With ωB97M-V//PBE0-D3(BJ), we obtain for the gas-phase reaction Ga(OEt)3 + NH3 → Ga(NH2)(OEt)2 + EtOH (remark: not checked against measurements; the saddle lies below the separated products; the reactants first form a complex; the barrier from the reactants' complex may be much higher) a ΔH‡ (298 K), one step, relative to separated reactants of -23.8 kJ mol⁻¹, a one-step free-energy barrier at T = 298 K and p = 1 bar, measured from the isolated reactants of 21 kJ mol⁻¹, a one-step free-energy barrier at T = 500 K and p = 1 bar, measured from the isolated reactants of 52 kJ mol⁻¹ and a one-step free-energy barrier at T = 700 K and p = 1 bar, measured from the isolated reactants of 82 kJ mol⁻¹.